Computed values

1. slab model of the orthorhombic Pca21 Hf0.5Zr0.5O2 (110) surface (free-standing, 8 cation layers), polar axis: c, ordering: alternate Hf/Zr planes, surface substitution: O → 2 F, count on each face: 2 per 37 Å² cell: r²SCAN+rVV10 (remark: not checked against measurements; the k-mesh can miss a band edge) electron affinity measured from the bulk EC to the mean of the two surface vacuum levels 5.06 eV
2. free-standing (100) slab of tetragonal (P42/nmc) ZrO2 with 8 cation layers, top and bottom surfaces each with 2 H2O added per 37 Å², Miller indices of the 3.6 × 3.6 × 5.2 Å cell: r²SCAN+rVV10 (remark: not checked against measurements; sensitive to the arrangement of H; the k-mesh can miss a band edge) electron affinity measured from the bulk EC to the mean of the two surface vacuum levels 1.04 eV
3. M-phase (P21/c) HfO2 (100) film with 6 layers of metal ions and vacuum on both sides, clean surface, 2×1 supercell: one-shot HSE06 on r²SCAN+rVV10 orbitals and geometries (remark: not checked against measurements; the k-mesh can miss a band edge) electron affinity measured from the bulk EC to the mean of the two surface vacuum levels 2.92 eV